First-principles data

| formula | symmetry | system | method | result | experiment |
|---|---|---|---|---|---|
| Pt2SnGeTe2 | P-1 | - | r2SCAN+rVV10 | crystallographic density D_x 10.20 g cm⁻³; energy above the lowest-energy combination of other phases 31 meV per atom; cohesive energy (E_coh) 4.64 eV per atom; electronic DOS g(E_F) 0.08 per eV per atom | - |
| V3CoB2 | #38 | - | r2SCAN | maximum magnetic moment on an individual atom 1.70 μB; spontaneous magnetization 0.02 T; absolute value of the spin polarization at E_F 20 %; FM stabilisation energy against the most favourable competing order -18 meV per magnetic atom | - |
| Sr2V2O7 | #12 | - | r2SCAN | formation energy per atom -3.01 eV per atom | - |
| BaLa2O4 | #166 | - | r2SCAN | crystallographic density D_x 6.37 g cm⁻³; energy above the lowest-energy combination of other phases 15 meV per atom; cohesive energy (E_coh) 6.45 eV per atom | - |
| VF3 | #167 | element: V | r2SCAN+U+V (U and V by linear response) | maximum local magnetic moment (r2SCAN+U+V) 1.56 μB | - |
| KMn2O4 | #11 | transition: Néel | r2SCAN+U fit to orders, mean field | mean-field Néel temperature T_N from energy mapping 187 K | - |
| Mn2NiBe | #99 | - | r2SCAN+rVV10 | magnetic moment 0.00 μB/atom | - |
| Rb4BiSnI3 | #164 | - | r2SCAN+rVV10 | formation energy per atom -1.23 eV per atom | - |
| AgLaSe | P4/nmm | - | r2SCAN | magnetic moment 0.00 μB/atom | - |
| Cs2ThMoO6 | #225 | - | HSE06 | magnetic moment 0.00 μB/atom | - |
| Na2Cu2Si2O7 | C2 | - | r2SCAN | crystallographic density D_x 3.64 g cm⁻³; cohesive energy (E_coh) 5.05 eV per atom | - |
| Mn3Ge2As | #63 | - | r2SCAN | maximum magnetic moment on an individual atom 3.42 μB; spontaneous magnetization 1.13 T; absolute value of the spin polarization at E_F 5 %; FM stabilisation energy against the most favourable competing order 94.9 meV per magnetic atom | - |
| Nb3Si | #62 | - | r2SCAN | magnetic moment 0.00 μB/atom | - |
| GdO(OH) | #31 | - | r2SCAN+rVV10 | maximum magnetic moment on an individual atom 6.87 μB; spontaneous magnetization 0.00 T; FM stabilisation energy against the most favourable competing order -4 meV per magnetic atom | - |
| TaSeS | #160 | - | r2SCAN | formation energy per atom -1.07 eV per atom | - |
| GdBrCl | #160 | U: 5, valence: 3 | r2SCAN+U, with Gd³⁺ and U = 5 eV | r2SCAN+U energy of the highest occupied 4f state -8.9 eV; r2SCAN+U energy of the lowest unoccupied 4f state 3.0 eV | - |
| Hg5O2I2 | #2 | - | r2SCAN+D4 | calculated smallest direct band-gap energy E_g,dir 0.83 eV | - |
| NaMnFeO3 | #21 | - | r2SCAN+U | volume per atom 13.2 Å^3/atom | - |
| V9Si7N2 | #149 | no spin | r2SCAN | formation energy per atom -0.66 eV per atom | - |
| LiBPO4F | #9 | - | r2SCAN | formation energy per atom -2.62 eV per atom | - |
| CsCrBr2Cl | #127 | - | r2SCAN+U+rVV10 | volume per atom 29.1 Å^3/atom | - |
| CsVF3 | #194 | - | r2SCAN+U | volume per atom 16.8 Å^3/atom | - |
| RbMn4SbP2 | #99 | - | r2SCAN+rVV10 | magnetic moment 0.00 μB/atom | - |
| Li2BaP2 | #139 | - | r2SCAN | magnetic moment 0.00 μB/atom | - |
| TlF | #194 | - | r2SCANh | calculated smallest direct band-gap energy E_g,dir 3.03 eV; crystallographic density D_x 8.66 g cm⁻³; energy above the lowest-energy combination of other phases 72 meV per atom | TlF (orthorhombic, Pbcm): density 8.36 g/cm³ |
| Na2CaO2 | #62 | - | r2SCAN | crystallographic density D_x 2.57 g cm⁻³; cohesive energy (E_coh) 3.97 eV per atom | - |
| V3B2 | #127 | - | r2SCAN | formation energy per atom -0.80 eV per atom | formation enthalpy -303.76 kJ/mol (298 K) |
| SrCaSi | #62 | - | r2SCAN | crystallographic density D_x 2.85 g cm⁻³; energy above the lowest-energy combination of other phases -19 meV per atom; cohesive energy (E_coh) 3.40 eV per atom | - |
| K2PdF4 | #12 | - | r2SCANh | calculated smallest direct band-gap energy E_g,dir 3.80 eV; crystallographic density D_x 3.62 g cm⁻³ | - |
| KCr2F5 | #123 | - | PBE | volume per atom 13.9 Å^3/atom | - |
| Eu3HF5 | #38 | - | r2SCAN+U, with Eu²⁺ and U = 5 eV | r2SCAN+U energy of the lowest unoccupied 4f state 12.7 eV; r2SCAN+U energy of the highest occupied 4f state 2.3 eV | - |
| cubic CuCr2O4 | - | - | PBE | magnetic moment 0.71 μB/atom | CuCr2O4 (phase not stated): saturation moment per atom 0.1 μB (4.2 K, at 7400 Oe, saturation magnetisation) |